DD-r²SCANH run on pyrite-type GeN2 (space group Pa-3), at 15 GPa finished: calculated Eg (direct) = 5.354 eV
r²SCAN run on Zn2SSe (space group I-42d) finished: lowest zone-center optical phonon frequency (negative if imaginary) = 79.74 1/cm, average lattice thermal conductivity at room temperature = 17.94 W/(m K), lattice thermal conductivity perpendicular to the c axis at room temperature = 17.48 W/(m K), lattice thermal conductivity parallel to c (300 K) = 18.86 W/(m K), κl,avg (300 K, no isotope scattering) = 18.94 W/(m K)